Relaxed structures from a DFT study of gaseous TiCl3(Me-amd); name: trichloro(N,N'-dimethylacetamidinato)titanium

They can include metastable forms and fragments. An ion may have rearranged or come apart. Learned potentials proposed many of the starting structures.

The neutral form of TiCl3(Me-amd) (4 C, 3 Cl, 9 H, 2 N and 1 Ti atoms, singlet), relaxed in ωB97X-D3(BJ):
19
pbc="F F F"
Ti -1.072 1.068 1.282
Cl -3.195 0.74 1.628
Cl -0.145 1.155 3.31
Cl -0.665 3.159 0.657
C -0.915 1.153 -1.964
N -0.866 0.488 -0.68
C 0.057 -0.388 -0.326
C 1.135 -0.948 -1.203
N -0.057 -0.652 0.977
C 0.892 -1.461 1.712
H -1.805 1.796 -1.992
H -0.033 1.793 -2.136
H -0.998 0.421 -2.784
H 1.168 -2.043 -1.104
H 2.11 -0.556 -0.875
H 0.981 -0.684 -2.256
H 1.881 -0.977 1.791
H 1.015 -2.447 1.235
H 0.512 -1.616 2.729

The cation of TiCl3(Me-amd) (4 C, 3 Cl, 9 H, 2 N and 1 Ti atoms, charge +1, doublet), relaxed in ωB97X-D3(BJ):
19
pbc="F F F"
Ti -0.271 0.726 2.002
Cl -2.378 0.648 2.388
Cl 0.699 -0.363 3.601
Cl 0.524 2.719 2.091
C -1.252 1.868 -0.993
N -0.584 0.922 -0.146
C 0.073 -0.178 -0.516
C 0.291 -0.712 -1.892
N 0.505 -0.73 0.622
C 1.26 -1.951 0.725
H -2.298 1.945 -0.653
H -0.793 2.857 -0.82
H -1.214 1.61 -2.059
H -0.213 -1.686 -1.997
H 1.367 -0.864 -2.069
H -0.097 -0.032 -2.658
H 2.237 -1.713 1.179
H 1.398 -2.452 -0.241
H 0.744 -2.616 1.437

The anion of TiCl3(Me-amd) (4 C, 3 Cl, 9 H, 2 N and 1 Ti atoms, charge -1, doublet), relaxed in ωB97X-D3(BJ):
19
pbc="F F F"
Ti -0.046 -0.377 1.978
Cl 0.899 1.119 3.556
Cl 1.934 -1.528 1.426
Cl -1.693 -1.375 3.252
C 0.337 2.359 0.322
N -0.276 1.072 0.552
C -0.346 0.13 -0.4
C 0.202 0.329 -1.789
N -0.806 -1.014 0.058
C -0.712 -2.235 -0.702
H 0.422 2.873 1.289
H 1.358 2.283 -0.098
H -0.269 2.991 -0.355
H -0.285 -0.339 -2.512
H 0.087 1.37 -2.122
H 1.278 0.087 -1.772
H -1.205 -3.038 -0.134
H 0.338 -2.542 -0.867
H -1.219 -2.163 -1.683

The neutral form of TiCl2(Me-amd) (4 C, 2 Cl, 9 H, 2 N and 1 Ti atoms, doublet), relaxed in ωB97X-D3(BJ):
18
pbc="F F F"
Ti 1.615 0.937 1.039
Cl 2.814 1.624 -0.733
Cl 2.211 1.284 3.168
C 1.147 -2.157 0.094
N 0.77 -0.832 0.542
C -0.286 -0.173 0.07
C -1.249 -0.711 -0.948
N -0.337 1.075 0.538
C -1.304 2.045 0.068
H 0.39 -2.91 0.37
H 1.31 -2.202 -0.997
H 2.088 -2.44 0.585
H -1.202 -1.804 -1.016
H -1.002 -0.286 -1.934
H -2.276 -0.406 -0.702
H -1.098 3.012 0.545
H -2.334 1.754 0.336
H -1.256 2.19 -1.026

The cation of TiCl2(Me-amd) (4 C, 2 Cl, 9 H, 2 N and 1 Ti atoms, charge +1, singlet), relaxed in ωB97X-D3(BJ):
18
pbc="F F F"
Ti 1.555 0.896 0.973
Cl 3.172 1.822 -0.089
Cl 1.676 0.985 3.112
C 1.224 -2.168 0.012
N 0.927 -0.76 0.248
C -0.202 -0.128 -0.115
C -1.344 -0.761 -0.835
N -0.182 1.175 0.232
C -1.26 2.118 -0.034
H 0.512 -2.81 0.553
H 1.193 -2.396 -1.063
H 2.234 -2.378 0.384
H -1.255 -1.852 -0.862
H -1.365 -0.377 -1.868
H -2.292 -0.478 -0.355
H -0.937 3.118 0.28
H -2.161 1.846 0.536
H -1.494 2.147 -1.108

The anion of TiCl2(Me-amd) (4 C, 2 Cl, 9 H, 2 N and 1 Ti atoms, charge -1, triplet), relaxed in ωB97X-D3(BJ):
18
pbc="F F F"
Ti 1.644 0.943 1.083
Cl 3.103 0.96 -0.842
Cl 2.489 2.218 2.932
C 1.071 -2.155 0.026
N 0.66 -0.931 0.673
C -0.338 -0.206 0.182
C -1.15 -0.65 -1.017
N -0.492 0.985 0.763
C -1.444 1.942 0.252
H 0.281 -2.933 0.032
H 1.394 -2 -1.022
H 1.936 -2.566 0.568
H -1.29 -1.74 -1.021
H -0.603 -0.379 -1.935
H -2.134 -0.166 -1.047
H -1.356 2.87 0.837
H -2.494 1.598 0.348
H -1.277 2.211 -0.811
